Computed values

r2SCAN+rVV10 run on La4 P1 Pd1 Te2 (P2/m) finished: bulk modulus K = 63 GPa
r2SCAN shifted to the HSE06 gap + spin-orbit coupling run on BaH2At (Fmmm) finished: refractive index at 589 nm for light polarized along a = 2.15, refractive index n_b at 589 nm = 2.13, n (E ∥ c, λ = 589 nm) = 2.10
DFT (r2SCAN) run on Al3 B1 C1 (P63/mmc) finished: ⟨V_Bader⟩(Al) = 4.7 Å³, ⟨V_Bader⟩(B) = 24.2 Å³, ⟨V_Bader⟩(C) = 22.1 Å³
DFT (r2SCAN) run on Ti3Fe4Ge2Si2 (Immm) finished: 4p-projected electron count per Ge site in the occupied bands = 3.2, Ge 4p-band center vs. E_F (occupied states) = -3.44 eV, 3p-projected electron count per Si site in the occupied bands = 3.2, Si 3p-band center vs. E_F (occupied states) = -4.04 eV
r2SCAN shifted to the HSE06 gap run on H3 S3 Y1 (P63/m) finished: n_∞ = 2.16, ε_inf = 4.65, index of refraction at 589 nm = 2.23, double refraction at long wavelengths = 0.002, birefringence at a wavelength of 589 nm = 0.005, reciprocal dispersive power = 21
r2SCAN+rVV10 run on B2 Se7 Tl2 (C2/c) finished: mean Bader effective charge Q_B of Tl = 0.60 e, mean Bader effective charge Q_B of B = 0.86 e, mean Bader effective charge Q_B of Se = -0.42 e
DFT (r2SCAN) run on B2 Fe5 Zn2 (Cmce) finished: N(E_F) = 0.47 per eV per atom
DFT (r2SCAN) run on Mn2 Ti1 W1 (P4/mmm) finished: mean Bader effective charge Q_B of Ti = 1.26 e, mean Bader effective charge Q_B of W = 0.02 e, mean Bader effective charge Q_B of Mn = -0.64 e
DFT (r2SCAN) run on Hf1 Sb1 Zr1 (P4/nmm) finished: mean Bader effective charge Q_B of Hf = 0.61 e, mean Bader effective charge Q_B of Zr = 1.22 e, mean Bader effective charge Q_B of Sb = -1.83 e
DFT (r2SCAN) run on MnFeNi6 (P4/mmm) finished: L* value = 84, redness (a*) = 1, b* value = -1, C*_ab = 2
DFT (r2SCAN) run on F6 La1 Li1 Sr1 (P3) finished: conduction-band density-of-states effective mass = 42 m_e, effective density of states at the conduction band edge at 300 K = 6.9e+21 per cm³, ΔE to next CB = 0.04 eV, effective mass (holes) = 4.7 m_e, valence band DOS mass = 5.1 m_e, effective DOS N_v (T = 300 K) = 2.9e+20 per cm³
hybrid DFT (HSE06) run on Cd2 Mg1 O3 (Cc) finished: calculated band gap = 2.01 eV
DFT (r2SCAN) run on CaCuSi2 (Cmcm) finished: 3d-projected electron count per Cu site in the occupied bands = 9.7, Cu 3d-band center vs. E_F (occupied states) = -4.04 eV, 3p-projected electron count per Si site in the occupied bands = 3.3, Si 3p-band center vs. E_F (occupied states) = -3.44 eV
DFT (r2SCAN) run on Ru1 Sc3 Zr1 (C2/m) finished: Ru NQCC (absolute value) = 59.7 MHz, max. NQR freq. (Ru) = 17.2 MHz
r2SCAN+U run on Ca1 Cu2 F6 (I4/mmm) finished: ΔE_hull = 77 meV atom⁻¹, ρ_calc = 4.24 g/cm³
r2SCAN+rVV10 run on C2H5CuO4P (P21/c) finished: elastic stiffness constant C46 = 0.5 GPa